| Formula | Space group | Case | Functional | Remark | Atomic volume [Å³/atom] |
|---|---|---|---|---|---|
| CuFeN | P4/nmm, #129 | pressurized to 12 GPa | HISS | doubtful | 10 |
| NiRh5 | P4/mmm, #123 | uniaxial strain ∥ [001]: +1% | DFT-r2SCAN | - | 13 |